DFT results

With DFT (PBEsol), we obtain for the (100) surface of In3P2Sb (I-4m2) (4.3 Å film) a surface energy σ of 0.46 J/m².
With r2SCAN meta-GGA, we obtain for the V$_{N}^{0}$ defect (5-fold site) in tetragonal Ta$_4$N$_5$ (I4/m) (36 atoms/cell) a density of states within about 0.4 eV of the Fermi energy of 0.217 states/eV per atom.